{"compound": "In2Ga3P3As2", "space_group": "R3m", "method": "GGA-PBEsol", "theoretical gap between the highest occupied and lowest unoccupied levels [eV]": 0.131}
{"compound": "triclinic Y3Sc2AlPN5", "space_group": "P1", "system": "middle pair", "method": "GGA-PBEsol", "theoretical gap between the highest occupied and lowest unoccupied levels [eV]": 0.035}
{"compound": "SbSe2", "system": "sheet", "method": "r2SCAN+rVV10", "theoretical gap between the highest occupied and lowest unoccupied levels [eV]": 0.000}
{"compound": "stannite Cu2HgGeS4", "space_group": "I-42m", "system": "Pt_{Cu} center, 10% Pt", "method": "GGA-PBEsol", "theoretical gap between the highest occupied and lowest unoccupied levels [eV]": 0.000}
{"compound": "monoclinic indium gallium aluminum phosphide (InGaAlP3)", "space_group": "Pm", "system": "Pb_{Ga} center (site 1 of 2), 1 in 4", "method": "HSE", "theoretical gap between the highest occupied and lowest unoccupied levels [eV]": 0.000}
{"compound": "melilite-type Ba2CuGe2O7", "system": "N_{O} center (next to 2 Ge), 1 in 28", "method": "HSE", "theoretical gap between the highest occupied and lowest unoccupied levels [eV]": 1.714, "total magnetization of the cell [Bohr magnetons]": 5, "maximum local spin moment [Bohr magnetons]": 0.778}
{"compound": "monoclinic La2C2N4O", "space_group": "C2/c", "system": "P_{O} center, 1 in 6", "method": "GGA-PBEsol", "theoretical gap between the highest occupied and lowest unoccupied levels [eV]": 0.582}
{"compound": "monoclinic Ga2B5N6As", "space_group": "Cm", "system": "Cd_{Ga} center (3-fold site), 1 in 6", "method": "r2SCAN+SOC", "remark": "doubtful: a missing or small moment may come from starting with too little spin, or none", "theoretical gap between the highest occupied and lowest unoccupied levels [eV]": 0.000}
{"compound": "ScSeS", "space_group": "P-1", "system": "neutral S vacancy, 36-atom cell", "method": "r2SCAN+D3(BJ)", "theoretical gap between the highest occupied and lowest unoccupied levels [eV]": 0.000}
{"compound": "monoclinic ordered Sn0.125Ge0.75Si0.125", "space_group": "Cm", "method": "HSE", "theoretical gap between the highest occupied and lowest unoccupied levels [eV]": 0.092}
{"compound": "α-magnesium sesquicarbide", "system": "Re_{Mg} center, 1 in 16", "method": "GGA-PBEsol", "theoretical gap between the highest occupied and lowest unoccupied levels [eV]": 0.000}
{"compound": "vanadium telluride (VTe4)", "system": "ultrathin sheet", "method": "LDA", "remark": "doubtful: the moment doesn't fit the electron count, so bands are partly filled on this k-mesh", "theoretical gap between the highest occupied and lowest unoccupied levels [eV]": 0.000}
{"compound": "cubic iridium silicide (Ir3Si7)", "space_group": "Im-3m", "system": "V_{Ir}^{0} center, 40-atom cell", "method": "mBEEF", "theoretical gap between the highest occupied and lowest unoccupied levels [eV]": 0.000}
{"compound": "monoclinic In3AlNP3", "space_group": "Cm", "system": "V_{P}^{0} center (site 6 of 6), 48-atom cell", "method": "HSE", "theoretical gap between the highest occupied and lowest unoccupied levels [eV]": 0.000}
{"compound": "trigonal selenium", "space_group": "P3_121", "system": "Ag_{Se} center, 3.7% Ag", "method": "rev-vdW-DF2", "theoretical gap between the highest occupied and lowest unoccupied levels [eV]": 0.000}
{"compound": "trigonal Ga2AlAs2Sb", "space_group": "P3m1", "system": "Si_{As} center (site 1 of 4), 1 in 12", "method": "N12", "theoretical gap between the highest occupied and lowest unoccupied levels [eV]": 0.000}
{"compound": "trigonal zirconium molybdenum nitride (ZrMoN2)", "space_group": "P31m", "system": "V_{Mo}^{0} center (6-fold site), 36-atom cell", "method": "AM05", "theoretical gap between the highest occupied and lowest unoccupied levels [eV]": 0.000}
{"compound": "monoclinic indium gallium aluminum arsenide (In4GaAlAs6)", "space_group": "Pm", "method": "GGA-PBEsol", "theoretical gap between the highest occupied and lowest unoccupied levels [eV]": 0.000}
{"compound": "orthorhombic ordered PbS0.6Se0.4", "space_group": "Fmmm", "method": "DSH+SOC", "theoretical gap between the highest occupied and lowest unoccupied levels [eV]": 0.200}
{"compound": "monoclinic Hg7SeTe6", "space_group": "Cm", "system": "Hg_{Te}^{0} center (site 4 of 6), 42-atom cell", "method": "LDA", "theoretical gap between the highest occupied and lowest unoccupied levels [eV]": 0.000}
{"compound": "orthorhombic scandium(III) sulfide", "space_group": "Fddd", "system": "Sb_{S} center (site 2 of 2), 1 in 24", "method": "TM", "theoretical gap between the highest occupied and lowest unoccupied levels [eV]": 0.087}
{"compound": "Tl4PbTe3", "space_group": "I4/mcm", "system": "Sb substituting for Te (8-fold site), 1 in 12", "method": "rMS-RPBEl", "theoretical gap between the highest occupied and lowest unoccupied levels [eV]": 0.000}
{"compound": "In4Ga4As5Sb3", "space_group": "Amm2", "system": "Te substituting for Sb (site 2 of 2), 1 in 6", "method": "HSE", "theoretical gap between the highest occupied and lowest unoccupied levels [eV]": 0.000}
{"compound": "cubic Mn-Co-Al compound Mn2CoAl", "space_group": "F-43m", "system": "In_{Co} center, 1 in 8", "method": "GGA-PBEsol", "remark": "doubtful", "theoretical gap between the highest occupied and lowest unoccupied levels [eV]": 0.000}
{"compound": "monoclinic BiSb3Se6", "space_group": "Cm", "system": "Ge_{Sb} center (site 3 of 3), 1 in 9", "method": "GGA-PBEsol", "theoretical gap between the highest occupied and lowest unoccupied levels [eV]": 0.000}
{"compound": "monoclinic ordered In0.75Al0.25As0.5Sb0.5", "space_group": "Pm", "system": "Hg_{In} center (site 3 of 3), 1 in 12", "method": "HSE", "theoretical gap between the highest occupied and lowest unoccupied levels [eV]": 0.000}
{"compound": "o-silicon diphosphide", "space_group": "Pnma", "system": "Ge_{P} center (site 1 of 4), 1 in 32", "method": "HSE06+D3(BJ)", "theoretical gap between the highest occupied and lowest unoccupied levels [eV]": 0.889, "total magnetization of the cell [Bohr magnetons]": 1, "maximum local spin moment [Bohr magnetons]": 0.252}
{"compound": "tetragonal strontium copper fluoride (SrCuF4)", "space_group": "I4/mcm", "system": "Cl_{F} center, 1 in 16", "method": "B1WC", "theoretical gap between the highest occupied and lowest unoccupied levels [eV]": 3.651, "total magnetization of the cell [Bohr magnetons]": 4, "maximum local spin moment [Bohr magnetons]": 0.777}
{"compound": "tetragonal In7P2As2Sb3", "space_group": "I-4m2", "system": "Bi_{Sb} center (site 1 of 2), 1 in 6", "method": "HISS+SOC", "theoretical gap between the highest occupied and lowest unoccupied levels [eV]": 0.196}
{"compound": "vysotskite (palladium sulfide)", "method": "optB86b-vdW", "theoretical gap between the highest occupied and lowest unoccupied levels [eV]": 0.000}
{"compound": "monoclinic InGa5P4As2", "space_group": "Pm", "system": "Se_{As} center (next to 2 Ga and 2 In), 1 in 4", "method": "HSE", "theoretical gap between the highest occupied and lowest unoccupied levels [eV]": 0.000}
{"compound": "rhombohedral manganese chromium aluminum sulfide (Mn2Cr3AlS8)", "space_group": "R-3m", "system": "V_{S}^{0} center (next to 1 Al, 2 Cr and 1 Mn), 28-atom cell", "method": "vdW-DF-cx", "remark": "doubtful: the moment doesn't fit the electron count, so bands are partly filled on this k-mesh", "theoretical gap between the highest occupied and lowest unoccupied levels [eV]": 0.000}